Computed values

We ran r2SCAN+rVV10 on C18H2BrClF10 [P-1] and found that its Cl 3p PDOS per atom integrated over occupied states is 5.0, its VBM-referenced center of mass of the occupied Cl 3p partial DOS is -2.92 eV, its F 2p PDOS per atom integrated over occupied states is 5.2 and its VBM-referenced center of mass of the occupied F 2p partial DOS is -6.18 eV.
We ran r2SCAN on TaNb [P21/m] and found that its Ta 5d PDOS per atom integrated over occupied states is 3.9, its centre of gravity of the occupied Ta 5d states with respect to the Fermi energy is -1.71 eV, its Nb 4d PDOS per atom integrated over occupied states is 4.3 and its centre of gravity of the occupied Nb 4d states with respect to the Fermi energy is -1.66 eV.
We ran r2SCAN+U on α-FeMoO4 and found that its Fe 3d PDOS per atom integrated over occupied states is 6.1, its VBM-referenced center of mass of the occupied Fe 3d partial DOS is -3.66 eV, its Mo 4d PDOS per atom integrated over occupied states is 3.3, its VBM-referenced center of mass of the occupied Mo 4d partial DOS is -5.89 eV, its O 2p PDOS per atom integrated over occupied states is 4.9 and its VBM-referenced center of mass of the occupied O 2p partial DOS is -4.40 eV.
When LiBaInBr4 [P2_1/m] is calculated with r2SCAN+rVV10, the Ba 5p PDOS per atom integrated over occupied states is 6.0, the VBM-referenced center of mass of the occupied Ba 5p partial DOS is -12.14 eV, the In 5s PDOS per atom integrated over occupied states is 1.9, the VBM-referenced center of mass of the occupied In 5s partial DOS is -2.13 eV, the In 5p PDOS per atom integrated over occupied states is 0.8 and the Br 4p PDOS per atom integrated over occupied states is 5.7.
When LaPd4Te2 [P42/mnm] is calculated with r2SCAN, the La 5d PDOS per atom integrated over occupied states is 2.1, the centre of gravity of the occupied La 5d states with respect to the Fermi energy is -3.04 eV, the La 4f PDOS per atom integrated over occupied states is 0.2, the centre of gravity of the occupied La 4f states with respect to the Fermi energy is -1.66 eV, the Pd 4d PDOS per atom integrated over occupied states is 9.4 and the centre of gravity of the occupied Pd 4d states with respect to the Fermi energy is -2.65 eV.
We ran r2SCAN on La21Mn8C12Bi7 [Fm-3m] and found that its La 5d PDOS per atom integrated over occupied states is 2.0, its La 4f PDOS per atom integrated over occupied states is 0.2, its centre of gravity of the occupied La 4f states with respect to the Fermi energy is -1.84 eV, its Mn 3d PDOS per atom integrated over occupied states is 5.6, its centre of gravity of the occupied Mn 3d states with respect to the Fermi energy is -2.70 eV and its C 2p PDOS per atom integrated over occupied states is 3.3.
When TlLa2FeO6 [P2_1/c] is calculated with r2SCAN+U, the La 5d PDOS per atom integrated over occupied states is 1.2, the VBM-referenced center of mass of the occupied La 5d partial DOS is -3.03 eV, the La 4f PDOS per atom integrated over occupied states is 0.2, the VBM-referenced center of mass of the occupied La 4f partial DOS is -2.18 eV, the Fe 3d PDOS per atom integrated over occupied states is 5.6 and the VBM-referenced center of mass of the occupied Fe 3d partial DOS is -5.88 eV.
We ran r2SCAN on ZrFeIrAl [F-43m] and found that its Zr 4d PDOS per atom integrated over occupied states is 3.1, its VBM-referenced center of mass of the occupied Zr 4d partial DOS is -3.02 eV, its Fe 3d PDOS per atom integrated over occupied states is 7.0, its VBM-referenced center of mass of the occupied Fe 3d partial DOS is -1.26 eV, its Ir 5d PDOS per atom integrated over occupied states is 8.0 and its VBM-referenced center of mass of the occupied Ir 5d partial DOS is -3.40 eV.
We ran r2SCAN+rVV10 on ZnSb2F12 [P-1] and found that its Zn 3d PDOS per atom integrated over occupied states is 10, its VBM-referenced center of mass of the occupied Zn 3d partial DOS is -2.32 eV, its Sb 5s PDOS per atom integrated over occupied states is 0.6, its VBM-referenced center of mass of the occupied Sb 5s partial DOS is -7.02 eV, its Sb 5p PDOS per atom integrated over occupied states is 0.8 and its VBM-referenced center of mass of the occupied Sb 5p partial DOS is -3.59 eV.
We ran r2SCAN on Ba2In7Si [P-4m2] and found that its Si 3p PDOS per atom integrated over occupied states is 2.8 and its centre of gravity of the occupied Si 3p states with respect to the Fermi energy is -2.72 eV.
When Ba3ZnIn2 [Cmmm] is calculated with r2SCAN, the Ba 5p PDOS per atom integrated over occupied states is 6.0, the centre of gravity of the occupied Ba 5p states with respect to the Fermi energy is -14.13 eV, the Zn 3d PDOS per atom integrated over occupied states is 10, the centre of gravity of the occupied Zn 3d states with respect to the Fermi energy is -7.34 eV, the In 5s PDOS per atom integrated over occupied states is 1.7 and the centre of gravity of the occupied In 5s states with respect to the Fermi energy is -5.01 eV.
When K3Au3Sb2 [R-3m] is calculated with r2SCAN+rVV10, the K 3p PDOS per atom integrated over occupied states is 6.0, the VBM-referenced center of mass of the occupied K 3p partial DOS is -14.50 eV, the Au 5d PDOS per atom integrated over occupied states is 9.8, the VBM-referenced center of mass of the occupied Au 5d partial DOS is -3.68 eV, the Sb 5s PDOS per atom integrated over occupied states is 1.7 and the VBM-referenced center of mass of the occupied Sb 5s partial DOS is -8.64 eV.
We ran r2SCAN+U on Li4BiCoO6 [C2] and found that its O 2p PDOS per atom integrated over occupied states is 5.1 and its VBM-referenced center of mass of the occupied O 2p partial DOS is -2.31 eV.
We ran r2SCAN on LiYbBO3 [P2_1/c] and found that its O 2p PDOS per atom integrated over occupied states is 5.0 and its VBM-referenced center of mass of the occupied O 2p partial DOS is -7.53 eV.
We ran r2SCAN on La2Mg4CoIr [Amm2] and found that its La 5d PDOS per atom integrated over occupied states is 2.8, its centre of gravity of the occupied La 5d states with respect to the Fermi energy is -1.93 eV, its La 4f PDOS per atom integrated over occupied states is 0.2, its centre of gravity of the occupied La 4f states with respect to the Fermi energy is -1.42 eV, its Co 3d PDOS per atom integrated over occupied states is 7.9 and its centre of gravity of the occupied Co 3d states with respect to the Fermi energy is -2.14 eV.
We ran r2SCAN on Y2RhSb [P21/m] and found that its Sb 5p PDOS per atom integrated over occupied states is 3.8 and its centre of gravity of the occupied Sb 5p states with respect to the Fermi energy is -3.02 eV.